Calculated properties

Calculations on an O vacancy with added NH near the interface of amorphous HfO2 on amorphous InGa3Zn2O8 (0.7 Å into the amorphous InGa3Zn2O8 from interface 1) with HSE06 (remark: one site in one model; shallow levels aren't counted; the passivant doesn't stay bonded at the defect; includes a wider rearrangement of the stack) yield an equilibrium charge state for E_F = E_VBM of a-InGa3Zn2O8 of 4 e and a thermodynamically stable charge state for E_F at the a-InGa3Zn2O8 CBM of 0.00 e.
With TASK, we obtain for vacant O site near the boundary between non-crystalline Al2O3 and non-crystalline InGa3Zn2O8 (interface 1, depth 1.9 Å into a-Al2O3, CN(Al) = 2, CN(Ga) = 1) (remark: one site in one model; shallow levels aren't counted; a nearby site is lower; a lower state of another sort isn't counted; a lower structure may be missing) an equilibrium charge state for E_F = E_VBM of a-InGa3Zn2O8 of 2 e and a thermodynamically stable charge state for E_F at the a-InGa3Zn2O8 CBM of 0.00 e.